Calculated properties

According to r²SCAN, IrZn4 (space group No. 15) has an interband ε2 averaged over 800–2500 nm of 34. According to r2SCAN+rVV10, C16H32N6NiO14 (space group No. 2) has a convex hull distance ΔE_hull of 151 meV/atom, a cohesive energy of 4.50 eV per atom and a density of 1.68 g/cc. According to r²SCAN, Ni2RuRh3 (space group No. 70) has a per-atom electron population of the occupied Ni(3d) states of 8.7, a mean energy of the filled nickel 3d states measured from the Fermi level of -2.07 eV, a per-atom electron population of the occupied Ru(4d) states of 7.2, a mean energy of the filled ruthenium 4d states measured from the Fermi level of -3.16 eV, a per-atom electron population of the occupied Rh(4d) states of 8.2 and a mean energy of the filled rhodium 4d states measured from the Fermi level of -3.26 eV. According to r²SCAN, Hf2ON2 (space group No. 1) has a theoretical VBM–CBM gap of 2.43 eV. At the r²SCAN level, TaFeAl (space group No. 38) shows a formation energy per atom of -0.30 eV per atom. At the r²SCAN level, LiCuGeF6 (space group No. 163) shows a hole effective mass mh* in the (001) plane of 16 m_e and a hole effective mass along the c axis of 11 m_e. At the r2SCAN+U level, Cs2Np2O7 (space group No. 55) shows a formation energy per atom of -2.77 eV per atom. At the r2SCAN+rVV10 level, YVSeS3 (space group P-1) shows a conduction-band effective mass of 2.40 m_e.